CrB-type NbB, (001) plane strained biaxially by +0.8% by r2SCAN => longest distance from B to its first shell of neighbours 1.876 Å, strain normal to the (001) plane -0.410 %
Al1 Mo3 Zr2 (space group R-3m, #166) by r2SCAN => formation energy -0.3 eV per atom
S4 Sn1 Ti1 (space group P3m1, #156) by rVV10 => calculated smallest direct gap 0.591 eV
Mo2 Si3 Ta1 (space group Amm2, #38) by SevenNet-l3i5 (machine-learned potential) => lowest optical phonon at the zone centre (negative if imaginary) -96.47 cm⁻¹